{"compound": "shorted metal-ferroelectric-metal structure of Pca2_1 Hf0.5Zr0.5O2(001) with Ti-terminated TiN(111) as top and bottom electrodes", "system": "8 cation planes thick, ordered alloy, rock-salt TiN strained to fit the film, abrupt single-domain model, polarization counted from cubic fluorite, polarized from bottom to top, with one added O atom between cation planes 6 and 7 from the bottom, one per 79 Å², neutral cell", "method": "r²SCAN+rVV10", "remark": "not checked against measurements; the film became distorted at an interface", "nearest-neighbour Zr distance of the extra O after relaxation [Å]": 2.11, "distance from the added O to the nearest O (after relaxation) [Å]": 2.35, "nearest-neighbour Hf distance of the extra O after relaxation [Å]": 2.08}